Compound & Space group & Method & Mean Bader charge (K) [e] & Mean Bader charge (Si) [e] & Mean Bader charge (N) [e] & Mean Bader charge (O) [e] & Mean Bader charge (F) [e] \\
\hline
K3Si(NO3)F6 & P63/mmc & r2SCAN & 0.91 & 3.41 & 0.91 & -0.60 & -0.87 \\